Calculated properties

| compound | symmetry | system | functional | remark | electron affinity [eV] |
|---|---|---|---|---|---|
| Cs4PtO4 | - | (010) film, about 13 Å thick (on the ordered crystal's own axes), with Se for the outermost O | DFT (PBEsol) | - | 3.76 |
| Pb4SnS5(010) surface | C2/m | slab thickness = 8.3 Å | N12-SX | - | 2.85 |
| distorted perovskite strontium hafnium sulfide(100) surface | - | slab thickness = 10.6 Å | DFT (r2SCAN) | - | 4.33 |
| tungsten ditelluride (WTe2) | - | Se substituting for Te (SeTe) in a sheet, 12.5% Se doping | DFT (r2SCAN) | doubtful | 3.81 |
| K2ThAu2Te4(100) surface | C2/m | slab thickness = 8.1 Å | DFT (r2SCAN) | - | 3.68 |
| Ga2SeS | - | two-dimensional structure | HISS | - | 3.43 |
| Al2SbBi | - | (110) film, about 9 Å thick, with As for the outermost Bi | DFT (r2SCAN) | - | 4.07 |
| CaSe2O5 | C2/c | (001) surface, 8.0 Å film | r2SCAN+D3(BJ) | - | 2.51 |